Calculated properties

1. an antiparallel bilayer of CdI2-type ZnI2 midway between AbC AcB and AbC BaC stacking, sites lettered from the bottom, anions in capitals: rev-vdW-DF2 (remark: not checked against measurements; sensitive to the choice of valence shells) energy relative to AbC AcB stacking 15.51 meV per unit cell, interlayer spacing between the facing atomic planes 3.618 Å
2. antiparallel MgCl2/SnS2 heterobilayer (MgCl2 on top) at the midpoint between the AbC AcB and AbC BaC stackings, sites labeled bottom to top, uppercase for anions and lowercase for cations, strained to the same lattice parameter: rev-vdW-DF2 (remark: not checked against measurements) energy relative to AbC AcB stacking 11.36 meV per unit cell, interlayer spacing between the facing atomic planes 3.199 Å, electrostatic potential step (vacuum above minus below) 97.8 mV
3. ZrSSe/ZrSe2 heterobilayer (ZrSSe on top, S-Zr-Se from the bottom) with the top layer slid 5/6 of the long cell diagonal from AbC CbA stacking, site labels read bottom to top with capitals for anions, layers strained to one common lattice, AbC AcB stacking at 1/3: r2SCAN+rVV10 (remark: not checked against measurements) energy relative to AbC AcB stacking 38.82 meV per unit cell, interlayer spacing between the facing atomic planes 3.406 Å, electrostatic potential step (vacuum above minus below) -95.3 mV
4. a bilayer of PtSSe (S-Pt-Se from the bottom) on PtS2 midway between AbC AcB and AbC BaC stacking, sites lettered from the bottom, anions in capitals, strained to a common lattice: HSE06-D3(BJ) on r2SCAN+rVV10 geometries (remark: not checked against measurements; sensitive to the layer spacing, which this method didn't relax) energy relative to AbC AcB stacking 40.17 meV per unit cell
5. bilayer of BiTeCl (Te-Bi-Cl from the bottom) in AbC CbA stacking, bottom-up stacking notation, uppercase anions: r2SCAN+rVV10 (remark: not checked against measurements) energy relative to AbC AcB stacking 81.86 meV per unit cell, interlayer spacing between the facing atomic planes 3.887 Å, electrostatic potential step (vacuum above minus below) -1966.8 mV